DFT results

r²SCAN run on palladium gold mercury antimonide (Pd5Au2Hg2Sb) (No. 65) finished: formation energy = -0.22 eV/atom
r²SCAN run on LaSc(BO3)2 (No. 4) finished: density = 4.53 g/cm³, cohesive energy = 7.01 eV/atom
PBEsol run on Zr15WO9N16 (No. 146) finished: density = 6.23 g/cm³, energy above competing phases = 41 meV/atom
r²SCAN run on copper germanide (CuGe2) (No. 225) finished: volume = 16.9 Å³/atom
r2SCAN+U run on calcium vanadium oxide (Ca3VO4) (No. 139) finished: calculated least direct gap = 2.87 eV
r²SCAN run on CsCl-type PdIn, (211) surface finished: surface energy = 0.99 J/m2
r²SCAN run on sodium copper hafnium oxide (NaCu3Hf2O6) (No. 12) finished: holes' distance to the next band at their edge = 0.05 eV
r2SCAN+rVV10 run on AgCd2GaSe2S2 (Cm) finished: shear modulus = 15 GPa, Young's modulus = 41 GPa
r²SCAN run on intermetallic Ta2W6CoAl (No. 10) (remark: the magnetic order is undecided) finished: net magnetic moment = 0.00 μB/atom
r2SCAN+rVV10 run on Nb4KrF22 (No. 2) finished: formation energy = -2.99 eV/atom
r2SCAN+D4 run on lutetium tantalum sulfide (Lu2TaS6) (No. 162), (10-10) surface finished: work function = 6.31 eV
r2SCAN+rVV10 run on vanadium disulfide (No. 157) finished: calculated band gap = 0.00 eV
HSE06 run on Y4PoTe5 (No. 22) finished: calculated band gap = 1.05 eV
r²SCAN run on Ti3Cr2Tc2 (R-3m), (10-14) surface finished: work function = 4.09 eV
RPBE against the same mixture relaxed again run on beryllium scandium nitride (Be3ScN3) (No. 194), compare: mixture finished: energy in RPBE above the mixture of its competing phases = 76 meV per atom
r²SCAN run on Hf4Ta2PbB8Bi (No. 44) finished: net magnetic moment = 0.00 μB/atom